[transition-state theory on optB88-vdW//r2SCAN+rVV10 (no better than guessing on published processes)] bare Ru(0001) versus 4H-SiC(0001), with one OH on each top Si atom, initial uptake of bis(ethylcyclopentadienyl)ruthenium after the inhibitor aniline (100 Pa; a layer with a one-molecule gap in each cell wherever it stays), under 10 Pa of precursor (remark: r2SCAN+rVV10 missed its lab check on sticking probabilities; first steps on ideal surfaces, not a film's selectivity; this approach missed its lab check on selectivity; uptake on Ru(0001) may be too high; uptake on hydroxylated SiC may be too high): log10(rate on Ru(0001) / rate on hydroxylated SiC) at 150 °C = 26.8, log10(rate on Ru(0001) / rate on hydroxylated SiC) at 250 °C = 22.9, log10(rate on Ru(0001) / rate on hydroxylated SiC) at 350 °C = 20.2